HgMg2S2Se [R3m] was studied in DFT-LDA, where its computed band gap equals 0.56 eV.

Rb2AuCuSe2 [C2/m] (+2% [100] uniaxial strain, lateral dimensions fixed) was studied in DFT (PBEsol), where its computed band gap equals 1.29 eV.

Within DFT-LDA, MoIr [Cmmm] is found to have a computed band gap of 0.00 eV. Experimentally, MoIr (Pmma) has a band gap of 0 eV (a metal, no gap).

YSc3C2Te2 [P3m1] was studied in HSE06 hybrid DFT, where its computed band gap equals 0.00 eV.

Within r2SCAN+D3(BJ), AuRhF4 [Cmmm] (in the AgRhF4 lattice) is found to have a computed band gap of 0.28 eV.

Within HSE06 hybrid DFT, ZrTiNb2N4 [Pmm2] is found to have a computed band gap of 0.00 eV.

Within HISS, ZnAl4Sb4S [R3m] (under +2.25% shear between [0001] and [1-100]) is found to have a computed band gap of 1.37 eV.

Within vdW-DF2, 3C-aluminium nitride (under 16 GPa) is found to have a computed band gap of 3.86 eV. Measurements on AlN (zincblende, F-43m) at ambient pressure find a band gap of 5.34 eV.